As on Hf's site in HfO2 (Pca21) (in the growth that favours it most) was studied in r2SCAN with HSE06 band edges, where its formation energy with Fermi level at valence band top (charge +1) equals -0.92 eV, its formation energy with Fermi level at valence band top (charge 0) equals 1.86 eV and its formation energy with Fermi level at valence band top (charge -1) equals 3.99 eV.
Interstitial Cd in Cd1 Mg2 O3 (P3̄m1) (at the chemical potential limit most favorable to the defect) was studied in r2SCAN with HSE06 band edges, where its formation energy with Fermi level at valence band top (charge +2) equals 2.21 eV.